Simulation summary

At the r2SCAN+D3(BJ) level, CsRbLi₂SnSe₄ (P2) shows a calculated energy gap of 2.10 eV. At the SCAN+rVV10 level, Mg₂SnGeN₄ (Pmn2₁) shows a calculated energy gap of 1.87 eV. According to hybrid DFT (HSE06), Ni4GaAlSn2 (Pmmm) has a calculated energy gap of 0.00 eV. According to DD-r2SCANH, NaAg₂ScCl₆ (R-3) has a calculated energy gap of 6.01 eV.